At the HSE level, a P substitutional on O (PO) (next to 1 W) in huanzalaite (magnesium wolframate) (site fraction 1/16) shows a cell length a of 4.842 angstrom, a b-axis length of 6.303 angstrom, a cell length c of 4.934 angstrom, a mean dopant–nearest-neighbour distance of 1.725 angstrom and a per-atom volume change ΔV/V0 of 12.87 %.
At the r²SCAN level, Mg5Rh2Pt (No. 55) shows an electronic DOS in a window of about ±0.4 eV centered on the Fermi energy of 0.378 states/eV per atom.
According to HSE, FeTi2O5 (P-1) has a calculated max. energy gap near EF of 1.997 eV, a calculated energy of the lowest unoccupied state relative to the highest occupied state of 1.997 eV and a largest local spin magnetic moment μ_spin of 3.604 Bohr magnetons.
At the GGA-PBEsol level, a (100) slab of ReGa3 (No. 136) (slab thickness = 12.9 Å) shows a mean nearest-neighbour (NN) spacing of 2.491 angstrom, a film thickness (nucleus to nucleus) of 11.81 angstrom and a minimum interatomic distance of 2.333 angstrom.
At the r²SCAN level, a (100) slab of MgHfBi (No. 129) (slab thickness = 8.7 Å) shows a vacuum work function of 4.0 eV.
According to r²SCAN, Nb3Mo5 (Im-3m) has an E_form of -0.1 eV per atom.
At the GGA-PBEsol level, a (11-20) slab of W4C3 (No. 166) (slab thickness = 4.5 Å) shows a vacuum work function of 4.6 eV.
At the r²SCAN level, neutral Ir on the Mg site (IrMg) in MgIrZn (No. 12) (relative to the pure elements, supercell of 36 atoms) shows a defect formation energy of 1.9 eV.
According to GGA-PBEsol, BaSr5Au4Zn4As8 (No. 12) has a calculated Eg of 0.0 eV.
According to PBEsol+D3(BJ), Mg4Au3Ga (P4/mmm) (remark: doubtful: it includes the strain energy of another functional's geometry) has an E_form of -0.5 eV per atom.
At the r²SCAN level, a (101) slab of Ga2Sn2Bi (No. 139) (slab thickness = 3.8 Å) shows a mean nearest-neighbour (NN) spacing of 2.752 angstrom and a film thickness (nucleus to nucleus) of 1.966 angstrom.
At the HISS level, the (100) surface of ScSeS (P-1) (11.2 Å film) (remark: doubtful: the k-mesh, or the interpolation on it, may be too coarse) shows a calculated Eg of 1.6 eV.
At the r²SCAN level, VSn (No. 139) shows an average volume per atom of 19 A^3/atom.
At the PET-OMAD-S (machine-learned potential) level, TiNb2Mo (No. 225) shows an E_form of -0.1 eV per atom.
At the GGA-PBEsol level, an O substitutional on N (ON) (site 1 of 2) in Mg3WN3 (No. 63) (O doping level: 4.17%) shows an electronic DOS in a window of about ±0.4 eV centered on the Fermi energy of 0.121 states/eV per atom.
According to GGA-PBEsol, a Ce substitutional on W (CeW) in wolframite nickel tungsten oxide (site fraction 1/4) (remark: not the ground state) has a total spin magnetic moment of the cell of 6 Bohr magnetons and a largest local spin magnetic moment μ_spin of 1.360 Bohr magnetons.
At the GGA-PBEsol level, a neutral Al interstitial in Mg9In2Al (P4/mmm) (48-atom cell, from the pure elements) (remark: doubtful) shows a defect formation energy of 1.5 eV.
At the SG4 level, the (010) surface of Zr2Ti3N5 (Immm) (8.8 Å film) shows an electronic DOS in a window of about ±0.2 eV centered on the Fermi energy of 0.506 states/eV per atom.
At the mBEEF level, Bi substituting for Al (next to 5 Al and 6 Cu) in eta2-AlCu (1 in 15) (remark: doubtful: it includes the strain energy of another functional's geometry) shows a substitution energy E_sub of 2.0 eV.
According to HSE, Y2Mn3NiSi4 (P-4m2) has an electronic DOS in a window of about ±0.4 eV centered on the Fermi energy of 0.288 states/eV per atom, a spin polarisation in the vicinity of the Fermi level of -15.73 % and a largest local spin magnetic moment μ_spin of 4.057 Bohr magnetons.
According to WC, MgScHf (No. 129) has an electronic DOS in a window of about ±0.2 eV centered on the Fermi energy of 0.910 states/eV per atom.
According to HSE12s, a 2D sheet of HfZrTaS6 (No. 149) (1-layer) has an electronic DOS in a window of about ±0.2 eV centered on the Fermi energy of 0.365 states/eV per atom.
At the SOGGA level, a (110) slab of PtCu2Al (No. 216) (slab thickness = 6.3 Å) shows a vacuum work function of 4.9 eV.
At the r2SCAN+rVV10 level, neutral interstitial B (B_i) in Ti3Ir (No. 225) (periodic cell with 32 atoms) shows an electronic DOS in a window of about ±0.4 eV centered on the Fermi energy of 1.248 states/eV per atom.
At the rVV10 level, an Y substitutional on vanadium (Y_V) (5-fold site) in divanadium pentoxide (No. 2) (site fraction 1/8) (remark: doubtful) shows a total spin magnetic moment of the cell of 2 Bohr magnetons and a largest local spin magnetic moment μ_spin of 1.144 Bohr magnetons.
According to PET-OMat-S (machine-learned potential), a (010) slab of In2Ga3P4As (No. 8) (slab thickness = 6.0 Å) has a surface energy of 0.6 J m⁻².
According to HSE, a (001)-oriented film of germanium ditelluride (roughly 12 angstroms thick) has a calculated min. direct gap of 0.799 eV.
According to HISS, the (100) surface of LaVO4 (P4/nbm) (5.7 Å film) has an ionization potential of 8.8 eV.
According to BLYP, a neutral In vacancy (VIn) (next to 3 As and 1 Sb) in In3GaAs3Sb (No. 25) (relative to the pure elements, supercell of 32 atoms) (remark: doubtful: it includes the strain energy of another functional's geometry) has a defect formation energy of 0.9 eV.
At the WC level, Pb substituting for In in Nb4InGaB2 (P-6m2) (1 in 4) shows an electronic DOS in a window of about ±0.4 eV centered on the Fermi energy of 0.350 states/eV per atom.
According to r2SCAN-L, Ga substituting for Pt in CoPtGe4 (R-3m) (1 in 4) (remark: doubtful: it includes the strain energy of another functional's geometry) has a substitution energy E_sub of 1.6 eV.
At the r2SCAN-L level, CoPt2 (Cmcm) shows an electronic DOS in a window of about ±0.2 eV centered on the Fermi energy of 0.936 states/eV per atom, a spin polarisation in the vicinity of the Fermi level of -47.54 % and a largest local spin magnetic moment μ_spin of 1.963 Bohr magnetons.